Calculated properties

scalar-relativistic ωB97M-V run on isolated Na⁰–Mo⁰ atom pair, lowest electronic state found, relative to the separate atoms (remark: not checked against measurements) finished: E_int at R = 0.5 Å = 935.4 eV, E_int at R = 0.6 Å = 514.5 eV, E_int at R = 0.7 Å = 299.5 eV, E_int at R = 0.8 Å = 187.4 eV, E_int at R = 0.9 Å = 124.2 eV, E_int at R = 1 Å = 84.27 eV
scalar-relativistic r²SCAN run on an isolated pair of neutral He and Mn atoms, lowest electronic state found, relative to the separate atoms (remark: not checked against measurements) finished: E_int at R = 0.05 Å = 10024.6 eV, E_int at R = 0.07 Å = 6345.2 eV, E_int at R = 0.1 Å = 3755.2 eV, E_int at R = 0.125 Å = 2649.3 eV, E_int at R = 0.15 Å = 1965.8 eV, E_int at R = 0.2 Å = 1179.3 eV